Within r²SCAN+D4, ThSbTe (P4/nmm) is found to have a solar absorptivity of a planar surface of 55 % and a polarization-dependent reflectance difference (1064 nm) of 33 points. Mg3Pt3Ge2Sb (I-4m2) was studied in DFT (r2SCAN), where its solar absorptivity of a planar surface equals 29 %, its −Re(ε)/Im(ε) at a wavelength of 633 nm equals 2.30, its optical reflectivity at a wavelength of 633 nm equals 80 % and its luminous transmittance in daylight (10 nm film) equals 64 %.